Simulation summary

TcHg₈Mg₇Se₈S₈ [R3m] by r2SCAN+rVV10 → net magnetic moment μ 0.00 Bohr magnetons per atom
In2Te5 [Cc] by HSE06+D3 → net magnetic moment μ 0.00 Bohr magnetons per atom
Co₂Fe₃B₂ [Cmmm] by r2SCAN → net magnetic moment μ 1.58 Bohr magnetons per atom
Mn6SnO8 [Fm-3m] by r2SCAN → net magnetic moment μ 0.00 Bohr magnetons per atom